Simulation summary

Compound & Symmetry & Method & Remark & Energy of mixing from Ba2SrFeO6 and Ca2SrFeO6 in the I4/m structure [meV/atom] \\
\hline
Ba$_{3}$CaSr$_{2}$Fe$_{2}$O$_{12}$ & P$\bar{4}$, #81 & r2SCAN & doubtful: the cell and its end members may not have kept one structure & 24.59 \\